Computed values

Formula	Symmetry	Method	Remark	Result
ScZrPd3	C2/m	r²SCAN	-	interband ε2 (3 eV) 16; interband ε2 (5 eV) 13
ZrFeAl4	Pmma	r²SCAN	-	elastic constant (C44) 87.2 GPa; elastic constant (C55) 62.9 GPa; elastic constant (C66) 95.8 GPa
Zr3Pd4Zn2	C2/m	r²SCAN	elastically unstable	elastic constant (C46) -6.1 GPa
La4O2Se3	C2/m	r²SCAN	-	mean Bader basin volume (La) 22.0 Å³; mean Bader basin volume (O) 14.2 Å³; mean Bader basin volume (Se) 33.2 Å³
Sr4MgRe2O12	R-3m	r²SCAN	-	electrons per atom (filled shells, Re 5d) 3.8; band centre from the valence band top (filled shells, Re 5d) -5.14 eV; electrons per atom (filled shells, O 2p) 5.0; band centre from the valence band top (filled shells, O 2p) -2.34 eV
Cu2CdSiSe4	I-42m	r²SCAN	-	hole mass (in the ab plane) 0.84 m_e; hole mass (along c) 0.74 m_e
Mn2SiSe4	Pnma	r²SCAN	-	bulk modulus 52 GPa
Ti3Fe4Si4	Immm	r²SCAN	-	elastic constant (C11) 209 GPa; elastic constant (C12) 120 GPa; elastic constant (C13) 117 GPa; elastic constant (C22) 258 GPa; elastic constant (C23) 69.6 GPa; elastic constant (C33) 290 GPa
Pb2YSbO6	C2/m	HSE06	-	theoretical least direct gap 3.50 eV; theoretical band gap with spin-orbit coupling 3.05 eV; theoretical least direct gap with spin-orbit coupling 3.19 eV
ZnGa8Al2	P4/mmm	r²SCAN	-	width of hyperbolic range 0.00 eV; mean interband ε2 from 800 to 2500 nm 123
Y4NiRh3	Pmmm	r²SCAN	-	elastic constant (C11) 161 GPa; elastic constant (C12) 85.4 GPa; elastic constant (C13) 84.0 GPa; elastic constant (C22) 157 GPa; elastic constant (C23) 80.8 GPa; elastic constant (C33) 158 GPa
Zr2Ni3PtSi4	P-4m2	r²SCAN	-	resistivity times mean free path along worst axis 35.2 ×10⁻¹⁶ Ω m²